First-principles data

formula & symmetry & functional & result \\
\hline
ScAl$_2$InO$_6$ & R3 & MS2 & calculated widest gap near the Fermi level 3.771 eV; calculated gap between filled and empty levels 3.771 eV \\
Ca$_3$Cu$_2$O$_4$Cl$_2$ & I4/mmm & LDA & density of states within about 0.4 eV of the Fermi level 0.151 states/eV per atom \\